Calculated properties

At the r²SCAN level, Zr4C2P (space group Cmcm) shows a bulk modulus of 176 GPa.